Computed values

| formula | space group | case | theory | remark | result |
|---|---|---|---|---|---|
| (0 1 0)-oriented orthorhombic O$_{8}$Ta$_{3}$W surface | Cmmm | 3.5 Å thick layer | PBE | - | average DOS within approximately ±0.2 eV of the Fermi level 0.416 states/eV per atom |
| body-centered tetragonal indium | - | - | PBEsol | - | average DOS within approximately ±0.2 eV of the Fermi level 0.458 states/eV per atom; mean magnitude of the group velocity on the Fermi surface 14.49 10⁵ m/s |
| Pd | Fm-3m | (111) surface, 17.9 Å film | WC | - | average DOS within approximately ±0.2 eV of the Fermi level 2.130 states/eV per atom |
| CoCu3 | Pm-3m | (111) surface, 4.1 Å film | PBE | - | average DOS within approximately ±0.2 eV of the Fermi level 1.134 states/eV per atom; spin polarisation of the electronic states near the Fermi level -71.25 %; largest on-site spin moment 1.561 μB |
| D019 Ir$_{3}$W | - | - | LDA | doubtful | average DOS within approximately ±0.2 eV of the Fermi level 0.619 states/eV per atom |
| (11$\bar{2}$0)-oriented hexagonal Cu$_{2}$IN$_{2}$Sc surface | P$\bar{6}$m2 | 8.1 Å thick layer | r2SCAN | - | average DOS within approximately ±0.2 eV of the Fermi level 0.718 states/eV per atom |
| CrB-type calcium monosilicide | - | - | r2SCAN | - | average DOS within approximately ±0.2 eV of the Fermi level 0.381 states/eV per atom; mean magnitude of the group velocity on the Fermi surface 3.947 10⁵ m/s |
| purple gold (AuAl$_{2}$) | - | - | MS2 | - | average DOS within approximately ±0.2 eV of the Fermi level 0.300 states/eV per atom; mean magnitude of the group velocity on the Fermi surface 11.13 10⁵ m/s |
| (1 1 0)-oriented tetragonal Ta$_{2}$W surface | P4/mmm | 6.9 Å thick layer | PBE | - | average DOS within approximately ±0.2 eV of the Fermi level 1.174 states/eV per atom |
| TiNbCN | C2/m | (010) surface, 6.1 Å film | PBEsol | - | average DOS within approximately ±0.2 eV of the Fermi level 0.456 states/eV per atom |
| (1 1 0)-oriented β-tin silicon surface | I4$_{1}$/amd | 8.5 Å thick layer | SCC-DFTB (tight binding) | doubtful: the k-mesh, or the interpolation on it, may be too coarse | average DOS within approximately ±0.2 eV of the Fermi level 0.393 states/eV per atom |
| (1 0 0)-oriented monoclinic Cu$_{6}$Ni surface | C2/m | 8.4 Å thick layer | MS2 | doubtful: the k-mesh, or the interpolation on it, may be too coarse | average DOS within approximately ±0.2 eV of the Fermi level 0.447 states/eV per atom |
| (1 0 0)-oriented tetragonal LuOs$_{2}$Si$_{2}$ surface | I4/mmm | 6.2 Å thick layer | r2SCAN | - | average DOS within approximately ±0.2 eV of the Fermi level 0.693 states/eV per atom |
| (1 0 1)-oriented tetragonal dimanganese boride surface | I4/mcm | 4.8 Å thick layer | r2SCAN | doubtful | average DOS within approximately ±0.2 eV of the Fermi level 1.219 states/eV per atom |
| trigonal hafnium ditelluride | P$\bar{3}$m1 | two-dimensional (2D) nanosheet, 2-layer slab | PBE+D3(BJ) | - | average DOS within approximately ±0.2 eV of the Fermi level 0.272 states/eV per atom |
| (0 0 1)-oriented face-centered cubic lead surface | - | 9.8 Å thick layer | PBEsol | - | average DOS within approximately ±0.2 eV of the Fermi level 0.439 states/eV per atom |
| alpha-Sn | Fd-3m | - | PBE | doubtful | average DOS within approximately ±0.2 eV of the Fermi level 0.084 states/eV per atom |
| (1 0 0)-oriented orthorhombic Al$_{2}$CoCuRu$_{2}$ surface | Cmmm | 4.1 Å thick layer | WC | - | average DOS within approximately ±0.2 eV of the Fermi level 1.128 states/eV per atom; spin polarisation of the electronic states near the Fermi level -48.95 %; largest on-site spin moment 1.484 μB |
| (1 0 0)-oriented orthorhombic HfNZr surface | Cmmm | 15.0 Å thick layer | r2SCAN | - | average DOS within approximately ±0.2 eV of the Fermi level 0.558 states/eV per atom |
| tantalum nitride | - | slab model of the (11$\bar{2}$0) surface, around 10 Å in thickness | PBE | - | average DOS within approximately ±0.2 eV of the Fermi level 0.442 states/eV per atom |
| orthorhombic Ge$_{2}$NiTi | Pmn2$_{1}$ | - | LDA | - | average DOS within approximately ±0.2 eV of the Fermi level 0.421 states/eV per atom |
| (1 0 0)-oriented FeB-type titanium monosilicide surface | Pnma | 16.1 Å thick layer | LDA | - | average DOS within approximately ±0.2 eV of the Fermi level 0.517 states/eV per atom |
| monoclinic S$_{3}$Se$_{3}$Sn$_{2}$Ta | Cm | two-dimensional (2D) nanosheet, 2-layer slab | optB86b-vdW | - | average DOS within approximately ±0.2 eV of the Fermi level 0.213 states/eV per atom |
| (0 0 1)-oriented monoclinic Ag$_{2}$In$_{5}$ surface | C2/m | 21.3 Å thick layer | r2SCAN | - | average DOS within approximately ±0.2 eV of the Fermi level 0.399 states/eV per atom |
| (11$\bar{2}$0)-oriented hexagonal BiCu$_{2}$Sn surface | P$\bar{6}$m2 | 8.5 Å thick layer | PBE | doubtful | average DOS within approximately ±0.2 eV of the Fermi level 0.367 states/eV per atom |
| hexagonal Au$_{2}$Ba | P6/mmm | - | PBE+D3(BJ) | doubtful | average DOS within approximately ±0.2 eV of the Fermi level 0.312 states/eV per atom |
| (0 0 1)-oriented orthorhombic Bi$_{2}$Ca surface | Cmcm | 11.3 Å thick layer | PBEsol | - | average DOS within approximately ±0.2 eV of the Fermi level 0.610 states/eV per atom |
| (11$\bar{2}$0)-oriented hexagonal C$_{2}$NbTa surface | P$\bar{6}$m2 | 6.0 Å thick layer | r2SCAN | - | average DOS within approximately ±0.2 eV of the Fermi level 0.402 states/eV per atom |
| (1 0 0)-oriented orthorhombic NiSi$_{2}$Ti surface | Pmmn | 7.7 Å thick layer | LDA | - | average DOS within approximately ±0.2 eV of the Fermi level 0.563 states/eV per atom |
| PtAl | - | (001) film, about 7 Å thick, with Ni for the outermost Al | PBEsol | - | average DOS within approximately ±0.2 eV of the Fermi level 0.810 states/eV per atom; spin polarisation of the electronic states near the Fermi level -17.79 %; largest on-site spin moment 0.186 μB |
| orthorhombic GeNiPtSi | Pmc2$_{1}$ | - | PBEsol | - | average DOS within approximately ±0.2 eV of the Fermi level 0.255 states/eV per atom |
| MnNi$_{3}$ | - | slab model of the (111) surface, thickness ≈ 8 Å, Pt substituted for the outermost Ni | PBEsol | - | average DOS within approximately ±0.2 eV of the Fermi level 2.169 states/eV per atom |